Computed values

Q: What does r2SCAN+D4 give for Cl2 O11 Te6 (space group P21)?
A: The minimum optical phonon frequency at q = 0 is 29 cm-1, the highest zone-centre vibrational frequency including the LO shift is 817 cm-1 and the lowest principal value of static εr is 13.00.

Task: estimate the r2SCAN+rVV10 result for CsSb4O6I (space group P6/mmm).
Answer: minimum optical phonon frequency at q = 0 33 cm-1, highest zone-centre vibrational frequency including the LO shift 731 cm-1 and lowest principal value of static εr 6.59

Task: estimate the r2SCAN result for Ta3Ga (space group Pm-3n).
Answer: minimum optical phonon frequency at q = 0 -37 cm-1 and highest Γ-point phonon frequency without LO–TO splitting 231 cm-1

Q: What does r2SCAN+rVV10 give for SrAl2O(BO3)2 (space group R-3c)?
A: The minimum optical phonon frequency at q = 0 is 13 cm-1 and the highest zone-centre vibrational frequency including the LO shift is 1410 cm-1.